I5 In1 Sn2 [I4/mcm] by r2SCAN+rVV10 → electron effective mass mn* (density of states) 0.88 m_e, effective density of states in the conduction band at 300 K 2.1e+19 cm^-3, energy separation between the two lowest conduction bands 0.61 eV, mh* 0.72 m_e, hole density-of-states effective mass 2.3 m_e, effective valence band density of states (300 K) 8.8e+19 cm^-3
Fr2NbNiS4 [Fddd] by r2SCAN+rVV10 → mean Bader effective charge QB of Fr 0.83 e, mean Bader effective charge QB of Ni 0.52 e, mean Bader effective charge QB of Nb 1.80 e, mean Bader effective charge QB of S -1.00 e
C₁₂H₁₁FeNO₅S [P1̄] by r2SCAN+rVV10 → electron effective mass at 23° from the normal to the ac plane 5.4 m_e, electron effective mass me* at 12° to [011̄] 11 m_e
C₁₉H₁₄FN₃O₃ [P1̄] by r2SCAN+rVV10 → electron occupation of the 2p subshell per carbon atom 2.7, band center ε_2p − E_VBM of occupied C states -4.81 eV, electron occupation of the 1s subshell per hydrogen atom 0.7, band center ε_1s − E_VBM of occupied H states -5.56 eV, electron occupation of the 2p subshell per oxygen atom 4.2, band center ε_2p − E_VBM of occupied O states -3.91 eV
Cr1 N1 [I4₁md] by r2SCAN → electron occupation of the 3d subshell per chromium atom 4.6, mean energy of the filled chromium 3d states measured from the Fermi level -3.32 eV, electron occupation of the 2p subshell per nitrogen atom 4.0, mean energy of the filled nitrogen 2p states measured from the Fermi level -5.70 eV
Ir1 O6 Sr1 Te1 [P312] by r2SCAN → me* (∥ ab) 8.9 m_e
Si5 Sr4 Zn3 [P6̄m2] by r2SCAN → mean Sr Bader volume 19.7 Å^3, mean Zn Bader volume 20.8 Å^3, mean Si Bader volume 28.5 Å^3
CsPbInBr6 [P312] by r2SCAN+rVV10 → volume per atom 41.0 Å3/atom
ZnGa2VO6 [C2/c] by r2SCAN+U → V magnetic moment 0.75 Bohr magnetons
Al4 C5 Hf2 [R3̄m] by r2SCAN → bulk modulus 198 GPa
O8 Sn3 Sr2 [P6₃mc] by r2SCAN → rate of change of the band gap with pressure 46.6 meV/GPa, theoretical band-gap deformation potential dE_g/d ln V -4.88 eV, theoretical dE_g^dir/d ln V -4.93 eV, bulk modulus B 105 GPa
Ca1 In2 Sn6 [C2/m] by r2SCAN → volume-normalized absorption cross section of a small nanosphere in water (400–700 nm) 7.4 μm²/μm³, volume-normalized absorption cross section of a small nanosphere in water (700–1350 nm) 1.9 μm²/μm³
Cl6 H1 In1 Rb2 [Cm] by r2SCAN+rVV10 shifted to the HSE06 gap → threshold energy for direct absorption of 1 per micrometer 5.05 eV, theoretical absorption edge offset above Eg 0.26 eV, threshold energy for direct absorption of 10 per micrometer 5.47 eV, absorption coefficient at 589 nm from direct transitions 0.00 per μm, ideal solar cell efficiency for a 0.5 μm thick absorber with direct absorption only 0.0 %
K6Si2O7 [P21/c] by r2SCAN → electron effective mass mn* (density of states) 0.49 m_e, effective density of states in the conduction band at 300 K 8.6e+18 cm^-3, energy separation between the two lowest conduction bands 1.54 eV, mh* 12 m_e, hole density-of-states effective mass 13 m_e, effective valence band density of states (300 K) 1.1e+21 cm^-3
Hf1 Y7 [Fm3̄m] by r2SCAN → density of states at the Fermi level 1.22 per eV per atom
Cd1 F6 Li1 Mo1 [P3̄1c] by HSE06 → maximum absolute local magnetic moment on Mo (atomic-sphere integration) 1.76 Bohr magnetons
K2 Pb1 Pu1 Te4 [P2/m] by r2SCAN+rVV10 → m* of holes at 2° from the a-axis 0.54 m_e, hole effective mass along the b axis 1.7 m_e, valence-band hole effective mass at an angle of 2° to the reciprocal axis c* 11 m_e
Al15 Au1 Cu4 La5 [I4mm] by r2SCAN → elastic constant C11 159 GPa, elastic constant C12 35.5 GPa, elastic constant C13 64.2 GPa, elastic constant C33 136 GPa, elastic constant C44 68.5 GPa, elastic constant C66 58.9 GPa
Ba3 Ga4 Ir4 [I4̄3m] by r2SCAN → mean Bader effective charge QB of Ba 1.21 e, mean Bader effective charge QB of Ir -1.09 e, mean Bader effective charge QB of Ga 0.18 e
C₂₁H₁₄N₂O [P2₁] by r2SCAN+rVV10 → volume per atom 9.8 Å3/atom
Mo1 V9 [C2/m] by r2SCAN → magnetization M 0.00 μB/atom
In2 N1 O1 Zr6 [I4/mmm] by r2SCAN → mean Bader effective charge QB of Zr 1.07 e, mean Bader effective charge QB of In -1.39 e, mean Bader effective charge QB of O -1.55 e, mean Bader effective charge QB of N -2.06 e
TiV6Mo2 [C2/m] by r2SCAN → mean Ti Bader volume 10.9 Å^3, mean V Bader volume 12.9 Å^3, mean Mo Bader volume 19.6 Å^3
InGaSn [I4mm] by r2SCAN (remark: elastically unstable) → elastic constant C11 54.7 GPa, elastic constant C12 49.8 GPa, elastic constant C13 37.3 GPa, elastic constant C33 62.5 GPa, elastic constant C44 6.0 GPa, elastic constant C66 -0.6 GPa